First-principles data

When a C atom (in C3H9O4Si; bonded to 3 H and O) of the adsorbed product of the step O-SiHMe(OEt)* + O3 → O-SiH(OEt)(OOOMe)* (earlier: SiHMe(OEt)2 binds at O-H and loses OEt as EtOH) on hydroxylated α-cristobalite SiO₂(101) (single silanols, 4.9 OH/nm²) (θ = 0.61 nm⁻²) is calculated with HSE06 ΔSCF on r2SCAN+rVV10 geometries (remark: not checked against measurements; the product may have lower forms), the core-level C 1s binding-energy shift (relative to C bonded to 3 H and Si in gaseous SiHMe(OEt)2) is 1.91 eV.
When a C atom (in C5HF6O2; bonded to H and 2 C) of reacted hexafluoroacetylacetone (enol) (split into C5HF6O2 (on Hf) and H (on O)) on hydroxylated monoclinic HfO2(-111), with 2.3 terminal OH, 2.3 bridging OH and 2.3 H2O per nm² (coverage 0.76 per nm²) is calculated with HSE06 ΔSCF on r2SCAN+rVV10 geometries (remark: not checked against measurements; other products may be lower), the ΔEB(C 1s) relative to C bound to H and 2 C in gaseous H(hfac) is -2.03 eV.